Computed values

Task: estimate the r²SCAN+rVV10//rev-vdW-DF2 result for the surface reaction HI* + O* → OH* + I* on the Al/Ir-terminated IrAl(110) surface (remark: not checked against measurements).
Answer: reaction energy for separately adsorbed reactants and products -1.55 eV

Task: estimate the ωB97X-D3(BJ) result for the homogeneous gas reaction in which MoF6 and BH3 swap ligands to yield MoHF5 and BH2F.
Answer: length of the newly formed Mo–H bond in the first product 1.65 Å, first-product Mayer bond order for the newly created Mo–H bond 0.92, Hirshfeld partial charge on the Mo atom of the first product 1.06 e, d(B–F) of the new bond in the second product 1.32 Å, MBO of the newly formed B–F bond in product 2 1.21 and Hirshfeld partial charge q(B) in the second product 0.26 e